LAK on r²SCAN geometries run on 4H-SiC (P63mc) with S on 1.56% of the Si sites (7.6×10²⁰ cm⁻³), periodic array of neutral dopants, site beside 4 C (hexagonal), at the undoped r2SCAN lattice, site symmetry m, no spin-orbit coupling (remark: not checked against measurements; another form is close in energy, and other methods may prefer it) finished: computed average energy of the S s in-gap band measured from the valence-band maximum = 2.93 eV, computed bottom of the S s level in the gap, above the valence band edge = 2.75 eV, computed energy of the top of the S s gap level above Ev = 3.07 eV, occupation of the in-gap S s state = 0.0 %, S site projection of the S s impurity level in the gap = 29 %